DFT results

Q: What does HSE06 hybrid DFT give for CuSO4 (space group I-4) (remark: doubtful: the cells may be in different spin or electronic states, so their differences needn't come from the stated change)?
A: The calculated energy band gap is 3.74 eV.

Q: What does DFT (PBEsol) give for NiCr2In3O6 (space group C2/m, No. 12) (remark: not the ground state)?
A: The E_form is -1.30 eV per atom.

Task: estimate the DFT (PBEsol) result for B5N2P2As (space group R3m, No. 160) (remark: doubtful: the gap is so narrow that the bands may be crossed or inverted).
Answer: calculated smallest direct gap 0.417 eV

Q: What does DFT (PBEsol) give for tI16-B2CO (under 2.5 GPa)?
A: The volume per atom is 6.3 A^3/atom.

Task: estimate the DFT (PBEsol) result for AlZn2Cu3 (space group Cmmm, No. 65).
Answer: lowest optical phonon frequency at Γ (imaginary shown as negative) 13.25 cm-1

Task: estimate the SCAN result for ordered Cs0.5K0.25Rb0.25CaSb (space group I4mm, No. 107) (remark: doubtful).
Answer: CBM effective mass 0.64 m0

Task: estimate the SevenNet-0 (machine-learned potential) result for SrN3Cl (space group P21/m, No. 11).
Answer: Θ_D (elastic) 318.6 K

Task: estimate the DFT-LDA result for ordered Cs0.5Rb0.5Li2As0.5P0.5 (space group Pmm2, No. 25).
Answer: E_form -0.65 eV per atom

Q: What does r2SCAN meta-GGA give for Li2TaBiO6 (space group R3) (+1% biaxial strain in the (0001) plane) (remark: without LO-TO splitting)?
A: The highest-frequency Γ mode without LO–TO splitting is 786 cm-1.

Task: estimate the HSE12 result for Zn2Au2SrMg (space group P-3m1, No. 164).
Answer: DOS within ~0.2 eV of E_F 0.291 states/eV per atom

Q: What does PET-MAD-S 1.6 (machine-learned potential) give for AgCuV10 (space group C2/m, No. 12)?
A: The G_Hill is 50.60 GPa, the isotropic Young's modulus in the Voigt–Reuss–Hill (VRH) scheme is 137.7 GPa, the maximum phonon frequency at Γ (simulation cell) is 287.7 cm-1, the polycrystalline Poisson's ratio ν (Hill average) is 0.360, the polycrystalline longitudinal sound velocity is 5.754 km/s and the shear sound speed (polycrystalline) is 2.690 km/s.

Q: What does r2SCAN meta-GGA give for Al4Ag2MoNb (space group P-4m2, No. 115)?
A: The ab-plane electron-phonon resistivity at 300 K is 53.09 micro-ohm cm, the phonon-limited electrical resistivity ρ_c at 300 K is 52.42 micro-ohm cm, the λ is 0.725 and the average distance an electron travels between collisions at 300 K is 3.609 nm.